Task: estimate the r2SCAN meta-GGA result for PdZnAl$_4$ (No. 141).
Answer: shear modulus 48.8 GPa, Young's modulus E 126 GPa, Poisson's ratio ν 0.29, D$_{calc}$ 4.52 g/cm3, inverse volume compressibility 100 GPa and A$_U$ 0.30

Q: What does r2SCAN meta-GGA give for SrMgF4 (Cmcm)?
A: The shear modulus is 34.2 GPa, the Young's modulus E is 85.9 GPa, the Poisson's ratio ν is 0.26, the D$_{calc}$ is 3.85 g/cm3, the inverse volume compressibility is 53.2 GPa and the A$_U$ is 1.5.
Measurements on it find a density of 3.9 g/cm³ (X-ray density, X-ray powder diffraction).

Task: estimate the r2SCAN meta-GGA result for Zr4AgZn5 (P4/mmm).
Answer: shear modulus 41.7 GPa, Young's modulus E 111 GPa, Poisson's ratio ν 0.33, D$_{calc}$ 7.47 g/cm3, inverse volume compressibility 111 GPa and A$_U$ 2.3

Task: estimate the r2SCAN meta-GGA result for ScZnIn2 (P4/mmm).
Answer: shear modulus 47.9 GPa, Young's modulus E 119 GPa, Poisson's ratio ν 0.24, D$_{calc}$ 6.97 g/cm3, inverse volume compressibility 74.8 GPa and A$_U$ 0.02